| formula | symmetry | case | method | length of the most stretched Cd–Te bond at 10% biaxial strain [Å] | length of the most stretched Cd–Te bond at 12% biaxial strain [Å] | length of the most stretched Cd–Te bond at 14% biaxial strain [Å] |
|---|---|---|---|---|---|---|
| CdTe | F-43m | in biaxial tension in (111), equal strains in the plane, free along its normal | r²SCAN | 3.023 | 3.069 | 3.116 |